We ran LDA on r2SCAN+rVV10 geometries on a RuAl/ZrO₂/RuAl capacitor (polar Pca2_1 (001) film, (110) electrodes, short-circuited) (8 cation layers, mismatch taken up by straining the CsCl-type RuAl, abrupt interfaces, no domain walls, P = 0 taken at cubic fluorite) (remark: the same calculation in HSE06 missed its lab check) and found that its φ_Bn at the interface where P points from the electrode into the film is 1.29 eV, its electron barrier height for polarization directed toward the interface is 1.46 eV, its E_F − E_V at the interface that the polarisation points away from is 2.51 eV and its hole Schottky barrier height with polarization pointing toward the interface is 2.34 eV.
We ran LDA on r2SCAN+rVV10 geometries on a tetragonal P4mm PbTiO₃(001) ferroelectric capacitor with Pd(001) electrodes under short-circuit boundary conditions (16 cation planes thick, ending in TiO2 below and PbO above, fcc Pd strained to fit the film, abrupt single-domain model, polarized toward the top interface) (remark: the same calculation in HSE06 missed its lab check) and found that its φ_Bn at the interface where P points from the electrode into the film is 0.90 eV, its electron barrier height for polarization directed toward the interface is 0.46 eV, its E_F − E_V at the interface that the polarisation points away from is 0.72 eV and its hole Schottky barrier height with polarization pointing toward the interface is 1.16 eV.
We ran PBEsol on r2SCAN+rVV10 geometries on a zero-bias (short-circuit) capacitor with Ru(0001) contacts on both sides of a P21/c ZrO₂(001) layer (8 cation planes thick, clamped to the polar phase's lattice, twofold axis a along the polar phase's long axis, hcp Ru strained to fit the film, abrupt single-domain model) (remark: the same calculation in HSE06 missed its lab check; the electrode is strained by up to 5.5%) and found that its n-type Schottky barrier height Φ_Bn (mean of the two interfaces) is 0.92 eV and its E_F − E_VBM (mean of both interfaces) is 2.72 eV.
When a shorted capacitor of wurtzite Al0.67Sc0.33N (0001) on Pt(111) and under Al(111) (8 cation planes thick, ordered alloy with zigzag chains of the rarer cation, fcc Pt and fcc Al strained to fit the film, abrupt single-domain model, polarized away from the top interface) is calculated with PBEsol with a finer k-mesh on r2SCAN+rVV10 geometries (remark: the same calculation in HSE06 missed its lab check; an electrode reconstructed), the φ_Bn at the interface where P points from the electrode into the film is 0.85 eV, the electron barrier height for polarization directed toward the interface is 1.93 eV, the E_F − E_V at the interface that the polarisation points away from is 2.13 eV and the hole Schottky barrier height with polarization pointing toward the interface is 1.05 eV.
When a shorted metal-ferroelectric-metal structure of Pca2_1 Hf₀.₅Zr₀.₅O₂(001) with Mo(110) as top and bottom electrodes (8 cation layers thick, ordered alloy, bcc Mo strained to match the film, abrupt interfaces, single domain, polarization relative to cubic fluorite, 1/2 extra O per outermost cation at the top interface, P pointing away from that interface) is calculated with TASK on r2SCAN+rVV10 geometries (remark: the same calculation in HSE06 missed its lab check), the φ_Bn at the interface where P points from the electrode into the film is 1.73 eV, the electron barrier height for polarization directed toward the interface is 1.70 eV, the E_F − E_V at the interface that the polarisation points away from is 3.60 eV and the hole Schottky barrier height with polarization pointing toward the interface is 3.63 eV.
We ran PBEsol on r2SCAN+rVV10 geometries on a shorted capacitor of wurtzite AlN (0001) between Ru(0001) electrodes (6 cation planes thick, hcp Ru strained to fit the film, abrupt single-domain model) (remark: the same calculation in HSE06 missed its lab check; the film is so thin that its interfaces distort its middle; sensitive to the k-mesh) and found that its φ_Bn at the interface where P points from the electrode into the film is 2.53 eV, its electron barrier height for polarization directed toward the interface is 2.72 eV, its E_F − E_V at the interface that the polarisation points away from is 1.69 eV and its hole Schottky barrier height with polarization pointing toward the interface is 1.51 eV.
When a (001)-oriented ferroelectric PbTiO₃ film (P4mm) sandwiched between short-circuited rhodium-terminated RhAl(001) electrodes (16 cation planes thick, ending in TiO2 below and PbO above, CsCl-type RhAl strained to fit the film, abrupt single-domain model, polarized away from the top interface) is calculated with PBEsol with a finer k-mesh on r2SCAN+rVV10 geometries (remark: the same calculation in HSE06 missed its lab check; the electrode is strained by up to 7.8%; carriers spilled into the film in r2SCAN+rVV10, so barriers and fields reflect a pinned band edge, not the interface), the φ_Bn at the interface where P points from the electrode into the film is 0.68 eV, the electron barrier height for polarization directed toward the interface is -0.27 eV, the E_F − E_V at the interface that the polarisation points away from is 0.96 eV and the hole Schottky barrier height with polarization pointing toward the interface is 1.91 eV.
When a shorted metal-ferroelectric-metal structure of Pca2_1 Hf₀.₅Zr₀.₅O₂(111) with Ru(0001) as top and bottom electrodes (6 cation planes thick, ordered alloy, hcp Ru strained to fit the film, abrupt single-domain model, polarization counted from cubic fluorite, with 1/2 O removed and 1/2 N added for each outermost cation at its top interface, polarized away from the top interface) is calculated with HSE06 band edges on the r2SCAN+rVV10 line-up (remark: this method missed its lab check), the φ_Bn at the interface where P points from the electrode into the film is 2.09 eV, the electron barrier height for polarization directed toward the interface is 2.47 eV, the E_F − E_V at the interface that the polarisation points away from is 3.66 eV and the hole Schottky barrier height with polarization pointing toward the interface is 3.28 eV.
We ran PBEsol on r2SCAN+rVV10 geometries on a short-circuited VN(111)/AlN(0001)/VN(111) capacitor with a wurtzite film and V-terminated electrodes (8 cation layers thick, rock-salt VN strained to match the film, abrupt interfaces, single domain) (remark: the same calculation in HSE06 missed its lab check; the electrode is strained by up to 5.6%; an electrode reconstructed) and found that its φ_Bn at the interface where P points from the electrode into the film is 1.29 eV, its electron barrier height for polarization directed toward the interface is 2.51 eV, its E_F − E_V at the interface that the polarisation points away from is 2.98 eV and its hole Schottky barrier height with polarization pointing toward the interface is 1.76 eV.
When a short-circuited TaN(111)/Ga₀.₆₇Sc₀.₃₃N(0001)/TaN(111) capacitor with a wurtzite film and N-terminated electrodes (8-cation-plane alloy slab with ordered zigzag chains of the minor cation, TaN in the NaCl structure epitaxially strained to the slab, atomically abrupt contacts, no domain walls) is calculated with LDA on r2SCAN+rVV10 geometries (remark: the same calculation in HSE06 missed its lab check; the electrode is strained by up to 6.5%; an electrode reconstructed), the φ_Bn at the interface where P points from the electrode into the film is 1.40 eV, the electron barrier height for polarization directed toward the interface is 1.08 eV, the E_F − E_V at the interface that the polarisation points away from is 1.67 eV and the hole Schottky barrier height with polarization pointing toward the interface is 1.99 eV.
We ran HSE06 band edges on the r2SCAN+rVV10 line-up on a short-circuited NbN(111)/Al₀.₆₇Sc₀.₃₃N(0001)/NbN(111) capacitor with a wurtzite film and Nb-terminated electrodes (8-cation-plane alloy slab with ordered zigzag chains of the minor cation, NbN in the NaCl structure epitaxially strained to the slab, atomically abrupt contacts, no domain walls) (remark: this method missed its lab check; the electrode is strained by up to 5.0%) and found that its φ_Bn at the interface where P points from the electrode into the film is 1.31 eV, its electron barrier height for polarization directed toward the interface is 0.70 eV, its E_F − E_V at the interface that the polarisation points away from is 2.71 eV and its hole Schottky barrier height with polarization pointing toward the interface is 3.33 eV.
We ran LDA on r2SCAN+rVV10 geometries on a w-Al₀.₆₇Sc₀.₃₃N(0001) capacitor with RuO₂-terminated SrRuO₃(001) electrodes under short-circuit boundary conditions (8 cation planes thick, ordered alloy with zigzag chains of the rarer cation, cubic perovskite SrRuO3 strained to fit the film, single domain) (remark: the same calculation in HSE06 missed its lab check; the electrode is strained by up to 6.2%; an electrode reconstructed; an interface reacted; a band edge is near the Fermi level in r2SCAN+rVV10, so carriers may spill into the film) and found that its φ_Bn at the interface where P points from the electrode into the film is 2.24 eV, its electron barrier height for polarization directed toward the interface is 1.02 eV, its E_F − E_V at the interface that the polarisation points away from is 0.05 eV and its hole Schottky barrier height with polarization pointing toward the interface is 1.27 eV.